tetragonal (P42/nmc) Hf0.75Zr0.25O2:Al with Al at a cation-site fraction of 6.25% and compensating V_O at an O-site fraction of 1.56% (fully relaxed Hf23Zr7Al2O63 supercell, one special quasi-random structure) was studied in HSE06 hybrid DFT (remark: not checked against measurements; the tetragonal cell is distorted, and is tetragonal only on average), where its calculated band gap (counting any defect levels) equals 5.87 eV.
A nitrogen vacancy defect neighboring hafnium at the aluminum position in wurtzite aluminum nitride (charge -1, spin 1/2, about C1 symmetry, nucleus: Al with 4 N at 1.87 to 1.90 Å, 3.32 Å from the atom with the most spin) was studied in HSE06 hybrid DFT (remark: the isotropic part lacks core polarization), where its isotropic ²⁷Al HFCC equals 8.96 MHz and its ²⁷Al dipolar hyperfine coupling b (A_∥ = a_iso + 2b) equals 0.66 MHz.
a 6-layer stack of BN in Ab Bc Ca Bc Ab Bc stacking (sites labeled bottom to top, uppercase for anions and lowercase for cations) was studied in r2SCAN+rVV10 (remark: not checked against measurements), where its electrostatic potential offset of layer 2 relative to layer 1 (averaged over each layer's atoms, layers labelled from the bottom) equals 143.4 mV, its electron transfer into layer 2 from the underlying layer 1 equals -3.27 ×10¹² cm⁻², its electrostatic potential offset of layer 3 relative to layer 2 (averaged over each layer's atoms, layers labelled from the bottom) equals 122.5 mV, its electron transfer into layer 3 from the underlying layer 2 equals -3.25 ×10¹² cm⁻², its electrostatic potential offset of layer 4 relative to layer 3 (averaged over each layer's atoms, layers labelled from the bottom) equals -121.1 mV and its electron transfer into layer 4 from the underlying layer 3 equals 3.26 ×10¹² cm⁻².
Within rev-vdW-DF2, Ru(PhEt)(chd) adsorbed on Ru(10-15) precovered with 5.9 CO per nm² (1.69 nm² cell, PhEt: ethylbenzene, chd: 1,3-cyclohexadiene) (remark: this method missed its lab check on clean surfaces; a bond is so stretched that an adsorbate may be little more than its pieces; an adsorbate's ring lies on the surface, and has nearly left its metal; an adsorbed state may be short-lived) is found to have a change in adsorption energy relative to the clean surface (positive = weaker binding) of 1.00 eV.
An N atom (in a molecule with no bond to the surface; bonded to H and 2 Si; donating an H bond to O) of intact adsorbed SiMe3(NHSiMe3) on (0001)-oriented α-Al2O3 with its surface hydroxylated to 15.3 bridging OH per nm² (surface concentration Γ = 0.73 nm⁻²) was studied in HSE06 ΔSCF on r2SCAN+rVV10 geometries (remark: its lab check passed, but had no case like this), where its E_B(N 1s) (adsorbate-free surface E_vac = 0, calibrated to one experimental line) equals 401.99 eV.
MoO2Br2* → MoO2Br* + Br* over Si-terminated Mo3Si(110) in the presence of 3.7 N(CH3)2 per nm² (1.35 nm² surface supercell) was studied in optB88-vdW//rev-vdW-DF2 (remark: the same calculation in rev-vdW-DF2 missed its lab check on clean surfaces' barriers; the barrier may be too high, as the path starts above the reactants' lowest state; the layer rearranges into a higher form than its reference, and a lower one may exist; the search may have missed a lower arrangement of the layer), where its E_TS − E(gas-phase reactant) equals -1.90 eV and its ΔΔE_TS (covered − clean, each vs. gas phase) equals 0.97 eV.
Within HSE06 on r2SCAN geometries, an O atom (bonded to 3 Ga at 1.85 to 1.94 Å) in amorphous In-Ga-O with In:Ga = 1:2 (no defects, quench #3) (remark: such values missed their lab check; a learned potential made the glass) is found to have a nuclear quadrupole coupling constant C_Q of ¹⁷O of 6.74 MHz.
the aqueous cleavage of the Si-H bond of Si-H at a corner of a ten-atom cage cut from silicon and capped with H, as on a (111) face (a cluster model of silicon) by F⁻ with NH4⁺ (3 more waters included explicitly, 1 mol dm⁻³ etchant with its components already associated, proceeds associatively) was studied in ωB97M-V/SMD//B3LYP-D4 (remark: this method missed its lab check), where its largest free energy barrier at 25 °C measured from the reactants or any preceding minimum equals 134.2 kJ/mol and its log10 of the Eyring rate constant per bond (s⁻¹) at 25 °C and 1 M preassociated etchant equals -10.7.
H3PO4-mediated Si–Ge bond hydrolysis in SiH(GeH3)2–GeH3 (SiGe cluster model) in water (3 more waters included explicitly, 1 mol dm⁻³ etchant, proceeds directly with no adduct) was studied in ωB97M-V/SMD//B3LYP-D4 (remark: this method missed its lab check; ωB97M-V's barriers for Ge and SiGe are far above those from measured etch rates), where its electronic part (gas phase) of the Gibbs activation barrier at 25 °C equals 103.6 kJ/mol, its implicit-solvent correction to the activation free energy at 25 °C equals -21.9 kJ/mol, its vibrational zero-point term in the activation Gibbs energy at T = 25 °C equals -4.2 kJ/mol, its thermal contribution to the activation enthalpy (excluding zero-point energy) at 25 °C equals 0.8 kJ/mol and its −TΔS‡ at 25 °C equals 54.4 kJ/mol.
the gas-phase ligand exchange W((CH3)3CN)2(N(CH3)2)2 + BH3 → WH((CH3)3CN)2(N(CH3)2) + BH2N(CH3)2 was studied in ωB97X-D3(BJ), where its length of the first reactant's tungsten–nitrogen bond undergoing reaction equals 1.97 Å, its Mayer bond order (MBO) of the reactive W–N bond in the first reactant equals 1.06, its W Hirshfeld charge (first reactant) equals 0.65 e, its length of the boron–hydrogen bond that reacts in the second reactant equals 1.20 Å, its Mayer bond order in reactant 2 of the B–H bond involved in the reaction equals 0.98 and its Hirshfeld charge of the boron atom in the second reactant equals 0.18 e.
the gas-phase ligand exchange In(CH3)3 + SnCl4 → In(CH3)2Cl + Sn(CH3)Cl3 was studied in transition-state theory with Eckart tunneling on ωB97M-V//ωB97X-D3(BJ) (remark: not checked against measurements), where its log10 P_rxn (per collision, T = 100 °C, high-pressure limit) equals -7.4, its log10 P_rxn (per collision, T = 200 °C, high-pressure limit) equals -7.1, its log10 P_rxn (per collision, T = 300 °C, high-pressure limit) equals -6.8 and its log10 P_rxn (per collision, T = 400 °C, high-pressure limit) equals -6.7.
Within CCSD(T)//ωB97X-D3(BJ), the gas-phase ligand exchange PtF6 + SiCl4 → PtClF5 + SiCl3F (remark: not checked against measurements; strong spin-orbit coupling is left out) is found to have a heat of reaction ΔH at 298 K of -136.8 kJ/mol.
the reaction N2* → 2 N* on Si-terminated tetragonal WSi2(112) precovered with 14.5 Si per nm² (1.24 nm² cell) was studied in optB88-vdW//rev-vdW-DF2 (remark: not checked against measurements; the surface itself rearranges; the layer rearranges into a lower form than its reference; an adsorbed state may be short-lived; the search may have missed a lower arrangement of the layer), where its Δ_rE for separately adsorbed species equals -3.13 eV.
Sodium at the titanium position in intermetallic RuTi [Pm-3m] was studied in optB86b-vdW on r2SCAN geometries (remark: not checked against measurements; may not be converged with the cell's size), where its heat of solution of sodium (references: bulk Na and bulk Ti) equals 3.25 eV.
Within ωB97X-D3(BJ), the transition state of the gas-phase protolysis GeHI3 + HI → GeI4 + H2 (singlet path) is found to have a H–H distance of the bond being formed of 0.91 Å and a MBO of the forming H–H bond of 0.46.
Within ωB97M-V/C-PCM//B3LYP-D4, the aqueous cleavage of the Ga-O bond of Ga(OH)2(H2O)-OZn(OH)(H2O)2 (a cluster model of an oxide of In, Ga, Zn or Sn, such as IGZO or ITO) by OH⁻ (3 additional explicit water molecules, 1 M etchant, hydrolysis) (remark: this method missed its lab check; the metal has fewer neighbors than in many solids, so may react far more easily than its film; the metal may hold too few waters; ωB97M-V's barriers on metals are below measured ones; forms with a further bridge, which can be much lower, were left out) is found to have a largest free energy barrier at 25 °C measured from the reactants or any preceding minimum of 26.7 kJ/mol and a log10 of the per-bond transition state theory rate in s⁻¹ at 25 °C in 1 M etchant of 8.1.